Si-decorated (11-23)[1-100] symmetric tilt grain boundary in hcp Ru, number of solute atoms per unit GB area = 1.21 nm⁻² | RPBE (remark: the same calculation in r2SCAN missed its lab check) | impurity segregation energy at its preferred segregation site, relative to its preferred site in bulk ruthenium (negative if bound) -0.97 eV